Computed values

r2SCAN+rVV10 predicts that wurtzite ZnO with 50% Mg on the cation sublattice (σ = 0, Zn<sub>24</sub>Mg<sub>24</sub>O<sub>48</sub> SQS (one configuration), lowest path found for P reversal of 48 f.u., no constraint on the path) (remark: not checked against measurements; its saddle is one of uniform reversal) has a ferroelectric switching energy barrier of 31.0 meV per formula unit.
r2SCAN + a Boltzmann size-effect model predicts that L12 Pt3Ag in Pm-3m (averaged over orientations, single crystal with fully diffuse surfaces) (remark: not checked against measurements; its bulk resistivity comes from a calculation that missed its lab check) has a 295 K resistivity of a 5 nm-thick film of 16.9 μΩ cm, a 295 K resistivity of a 10 nm-thick film of 13.2 μΩ cm, a 295 K resistivity of a 20 nm-thick film of 11.1 μΩ cm and a 295 K resistivity of a 50 nm-thick film of 9.85 μΩ cm.
PW6B95-D3(BJ)//ωB97X-D3(BJ) predicts that the gas-phase reaction HfCl4 + Si(NH2)(OSiH3)3 → Hf(NH2)Cl3 + SiCl(OSiH3)3 (second reactant: a molecular model of an amino group on oxide; surface modeled: silicon oxynitride) (remark: not checked against measurements; the pair has a much lower bound form, so the molecule may stay on the site instead) has a 298 K reaction enthalpy of 47.8 kJ/mol.
RPBE//r2SCAN+rVV10 gives a rearranged form of fluorinated rutile TiO2(110), with terminal F and bridging F, after replacing 0.9 O per nm² by 2 F each (1.15 nm² cell) (remark: sensitive to the slab's thickness) a surface-modification-induced change in vacuum level relative to the electrostatic potential at the slab center of 0.20 eV.